DFT results

AlRu2Ta [P4/mmm, No. 123], Sn substitutional on Al, site fraction 1/8 by PET-OMat-S (machine-learned potential) => substitutional energy 1.70 eV
SnSb2Se2Te2 [R-3m, No. 166], Bi substitutional on Sn, site fraction 1/4 by r2SCAN => mean density of states in a window of roughly ±0.4 eV centred on EF 0.432 states/eV per atom
Sn2TiSiO8 [Immm] by PBE => V/N 10.9 Å^3/atom
ZnCd4Te5 [R3m, No. 160], (11-20) slab, d_slab = 4.5 Å by r2SCAN => ionization energy 5.65 eV
TiSe [P63/mmc], (10-10) surface, 5.8 Å film by PBEsol (remark: doubtful) => mean density of states in a window of roughly ±0.2 eV centred on EF 0.560 states/eV per atom
ScY [P-6m2, No. 187] by LDA => mean density of states in a window of roughly ±0.2 eV centred on EF 1.955 states/eV per atom, Fermi-surface average of vF 2.369 10⁵ m/s
GeSi2 [C2/m], neutral Si vacancy (next to 2 Ge and 2 Si), 36-atom cell, Ge-rich by PBE => defect formation enthalpy ΔHf 2.98 eV
HfZrNbN3 [Imm2] by optB88-vdW (remark: doubtful: it includes the strain energy of another functional's geometry) => ΔHf -1.78 eV per atom
MnLaSi [P4/nmm, No. 129], neutral La-site vacancy, supercell size: 24 atoms, reference: pure elements by MACE-MPA-0 (machine-learned potential) => defect formation enthalpy ΔHf 2.38 eV
rock-salt potassium chloride, (001) slab, d_slab = 9.4 Å by HSE06 => computed band-gap energy 6.19 eV [observed: bulk KCl (Fm-3m): band gap 8.69 eV]
WMoSi4 [C2/m], (100) surface, 7.8 Å film by PBE => mean density of states in a window of roughly ±0.2 eV centred on EF 0.485 states/eV per atom
Sc4AlN5 [Immm] by HSEsol => computed Eg^dir 1.771 eV
TaSi3C4 [P3m1], (11-20) surface, 4.7 Å film by PBE => work function Φ 4.40 eV
Zn2NCl [R3m] by PBE+D3(BJ) => G_VRH 17.56 GPa, modulus of elasticity (Hill average) 47.06 GPa, elastic stiffness c11 138.9 GPa, elastic stiffness c12 65.28 GPa, elastic stiffness c13 14.06 GPa, elastic stiffness c33 52.09 GPa
Sr2Li2CTe [Pmn21, No. 31], (100) slab, d_slab = 8.2 Å by LDA => ionization energy 2.71 eV
Sn3S2Se4 [C2/m, No. 12] by PBE+D3(BJ) => hole effective mass (harmonic mean over directions) 0.813 m0
diniobium carbide [Pnma, No. 62], (100) slab, d_slab = 21.7 Å by RPBE (remark: doubtful: it includes the strain energy of another functional's geometry) => surface energy per unit area 2.85 J/m²
rock-salt MgS [Fm-3m], (001) surface, 12.9 Å film by PBEsol => ionization energy 5.50 eV
CuRh [P-6m2, No. 187], (11-20) slab, d_slab = 4.0 Å by LDA (remark: doubtful: it includes the strain energy of another functional's geometry) => surface energy per unit area 2.38 J/m²
ScHo3N4 [Pm-3m, No. 221] by PBEsol (remark: not the ground state) => lattice constant a 4.726 Å
baddeleyite-type titanium dioxide [P21/c, No. 14], (001) slab, d_slab = 10.0 Å by WC => electron affinity (EA) 4.87 eV [observed: TiO2 (rutile, P42/mnm): electron affinity 4 eV]
Sn2ScBiSb2Te8, sheet by PBEsol (remark: doubtful) => ionization energy 5.21 eV
wurtzite cadmium sulfide, (10-10) slab, d_slab = 10.7 Å by PBE (remark: doubtful: it includes the strain energy of another functional's geometry) => surface energy per unit area 0.32 J/m²
Pb7La3 [Cmmm, No. 65], (100) slab, d_slab = 7.1 Å by PBEsol (remark: doubtful) => mean density of states in a window of roughly ±0.2 eV centred on EF 0.746 states/eV per atom